Computed values

SrNi4P2 (P42/mnm) was studied in r2SCAN meta-GGA, where its energy of formation equals -0.58 eV per atom.
Sr4Te3Se5 (P1) was studied in MACE-MPA-0 (machine-learned potential), where its energy of formation equals -1.25 eV per atom.
Within HSE06 hybrid DFT, BaIn3Bi2 (C2/m) (remark: doubtful: it includes the strain energy of another functional's geometry) is found to have an energy of formation of -0.35 eV per atom.
KLaSSe (R3m) was studied in r2SCAN meta-GGA, where its energy of formation equals -2.16 eV per atom.